First-principles data

## a-SiO2 with a surface OH coverage of 4.1 per nm², reaction O-H* + Mo(cht)(CO)3 → O-Mo(CO)3(cht·H)* (Mo(cht)(CO)3 = tricarbonyl(cycloheptatriene)molybdenum) at a full inhibitor layer of (dimethylamino)trimethylsilane (bound by SiMe3(NMe2) + H* → SiC3H9* + C2H7N; 2.8 per nm²), 1.45 nm² surface unit cell, gas-phase pressure of 10 Pa
transition-state theory on HSE06-D3(BJ)//r²SCAN+rVV10 results
remark: not checked against measurements; an upper limit; from a constrained structure, not a true saddle; one patch of a glass that a learned potential made; the final products' energy is unknown; the slab has a lower form; the true top may be higher; with estimated vibrations
log10 of the net rate per site in s⁻¹, ignoring competing reactions (150 °C): -23.5
log10 of the net rate per site in s⁻¹, ignoring competing reactions (250 °C): -19.3
log10 of the net rate per site in s⁻¹, ignoring competing reactions (350 °C): -16.4

## pristine W(110), reaction Mo(NtBu)2(NMe2)2 → Mo(NtBu)2(NMe2)* + NMe2* (Mo(NtBu)2(NMe2)2 = bis(tert-butylimido)bis(dimethylamido)molybdenum) at a full inhibitor layer of trimethoxy(propyl)silane (bound by Si(nPr)(OMe)3 → SiC5H13O2* + CH2O* + ½ H2; 2.0 per nm²), less one molecule per cell,, 1.48 nm² surface unit cell, gas-phase pressure of 10 Pa
transition-state theory on rev-vdW-DF2//r²SCAN+rVV10 results
remark: not checked against measurements; a higher saddle may lie on the way; an unconfirmed saddle; the product can fall back, so it assumes a further step that takes 1 s; the reference layer relaxed to a lower form; with estimated vibrations
log10 of the net rate per site in s⁻¹, ignoring competing reactions (150 °C): -2.8
log10 of the net rate per site in s⁻¹, ignoring competing reactions (250 °C): -6.0
log10 of the net rate per site in s⁻¹, ignoring competing reactions (350 °C): -8.2

## a-Si3N4 slab terminated by NH2 (4.3 nm⁻²) and NH (4.3 nm⁻²), reaction Mo(CO)6 → MoC6O6(NH2)* (in which the surface's Si-N bond parts, with what it took from the surface in brackets) at a full inhibitor layer of butyltrihydroxysilane (bound by Si(nBu)(OH)3 + NH2* → SiC4H11O3* + NH3; 3.4 per nm²), less one molecule per cell,, 1.16 nm² surface unit cell, gas-phase pressure of 10 Pa
transition-state theory on HSE06-D3(BJ)//r²SCAN+rVV10 results
remark: not checked against measurements; its edge-sharing tetrahedra may be unusually reactive; one patch of a glass that a learned potential made; the product can fall back, so it assumes a further step that takes 1 s; the reference layer relaxed to a lower form; the slab has a lower form; with estimated vibrations
log10 of the net rate per site in s⁻¹, ignoring competing reactions (150 °C): -17.5
log10 of the net rate per site in s⁻¹, ignoring competing reactions (250 °C): -16.5
log10 of the net rate per site in s⁻¹, ignoring competing reactions (350 °C): -15.9

## clean TiN(100), reaction [C6H13S]* + Ru(EtCp)2 → EtCp* + [C6H13S]Ru(EtCp) (Ru(EtCp)2 = bis(ethylcyclopentadienyl)ruthenium) at a full inhibitor layer of hexanethiol (bound by HexSH → C6H13S* + ½ H2; 5.6 per nm²), 1.78 nm² surface unit cell, gas-phase pressure of 10 Pa
transition-state theory on optB88-vdW//r²SCAN+rVV10 results
remark: not checked against measurements; a surface atom is drawn up, over an unknown barrier; from a constrained structure, not a true saddle; its electronic state is in doubt; the final products' energy is unknown; with estimated vibrations
log10 of the net rate per site in s⁻¹, ignoring competing reactions (150 °C): -120.6
log10 of the net rate per site in s⁻¹, ignoring competing reactions (250 °C): -97.7
log10 of the net rate per site in s⁻¹, ignoring competing reactions (350 °C): -82.2

## pristine Ru(0001), reaction MoO2Cl2 → MoO2Cl2* (between the inhibitors) at a full inhibitor layer of bis(dimethylamino)dimethylsilane (bound by SiMe2(NMe2)2 → SiC6H17N2* + ½ H2; 1.9 per nm²), 1.57 nm² surface unit cell, gas-phase pressure of 10 Pa
transition-state theory on r²SCAN+rVV10 results
remark: not checked against measurements; from a constrained structure, not a true saddle; the adsorbed precursor is ionized, so this holds only at about one per cell; the inhibitors move aside, over an unknown barrier; the top may be a constrained point on the way into the layer; with estimated vibrations
log10 of the net rate per site in s⁻¹, ignoring competing reactions (250 °C): 4.2
log10 of the net rate per site in s⁻¹, ignoring competing reactions (400 °C): 4.1
log10 of the net rate per site in s⁻¹, ignoring competing reactions (550 °C): 3.5

## a-Al2O3 with a surface OH coverage of 7.2 per nm², reaction [C6H6N]* + W(CO)6 → [C6H6N]W(CO)5* + CO at a full inhibitor layer of aniline (bound by aniline + OH* → C6H6N* + H2O; 4.5 per nm²), 1.11 nm² surface unit cell, gas-phase pressure of 10 Pa
transition-state theory on optB88-vdW//r²SCAN+rVV10 results
remark: not checked against measurements; a structure isn't fully relaxed; from a constrained structure, not a true saddle; one patch of a glass that a learned potential made; the final products' energy is unknown; the slab has a lower form; with estimated vibrations
log10 of the net rate per site in s⁻¹, ignoring competing reactions (150 °C): -54.8
log10 of the net rate per site in s⁻¹, ignoring competing reactions (250 °C): -44.4
log10 of the net rate per site in s⁻¹, ignoring competing reactions (350 °C): -37.4

## a-HfO2 with a surface OH coverage of 6.7 per nm², reaction C4H10O3P* + H* → BuPO3H2 at a full inhibitor layer of butylphosphonic acid (bound by BuPO3H2 + OH* → PC4H10O3* + H2O; 3.3 per nm²), 1.19 nm² supercell
transition-state theory on r²SCAN+rVV10 results
remark: this method missed its lab check on layers' densities and losses; an unconfirmed saddle; one patch of a glass that a learned potential made; other bonds change too; the loss may only thin the layer; with estimated vibrations
log10 of the net rate per site in s⁻¹, ignoring competing reactions (150 °C): -25.6
log10 of the net rate per site in s⁻¹, ignoring competing reactions (250 °C): -16.7
log10 of the net rate per site in s⁻¹, ignoring competing reactions (350 °C): -10.6
log10 of the net rate per site in s⁻¹, ignoring competing reactions (450 °C): -6.2

## bare Cu(111), reaction Ru(EtCp)2 → C14H17Ru* + H* (by C-H scission; Ru(EtCp)2 = bis(ethylcyclopentadienyl)ruthenium) at a full inhibitor layer of 3-hexyne (bound by hexyne → C6H9* + ½ H2; 2.7 per nm²), 1.48 nm² cell, gas at 10 Pa
transition-state theory on optB88-vdW//r²SCAN+rVV10 results
remark: not checked against measurements; an unconfirmed saddle; assumes that the H is carried off; the inhibitors move aside, over an unknown barrier; with estimated vibrations
log10 of the net rate per site in s⁻¹, ignoring competing reactions (150 °C): -11.9
log10 of the net rate per site in s⁻¹, ignoring competing reactions (250 °C): -9.8
log10 of the net rate per site in s⁻¹, ignoring competing reactions (350 °C): -8.3

## pristine Mo(110), reaction [C4H7O]* + Mo(cht)(CO)3 → [C4H7O]Mo(cht)(CO)2* + CO (Mo(cht)(CO)3 = tricarbonyl(cycloheptatriene)molybdenum) at a full inhibitor layer of butanal (bound by butanal → C4H7O* + ½ H2; 5.9 per nm²), 1.54 nm² surface unit cell, gas-phase pressure of 10 Pa
transition-state theory on optB88-vdW//r²SCAN+rVV10 results
remark: not checked against measurements; from a constrained structure, not a true saddle; the final products' energy is unknown; with estimated vibrations
log10 of the net rate per site in s⁻¹, ignoring competing reactions (150 °C): -41.6
log10 of the net rate per site in s⁻¹, ignoring competing reactions (250 °C): -34.5
log10 of the net rate per site in s⁻¹, ignoring competing reactions (350 °C): -29.6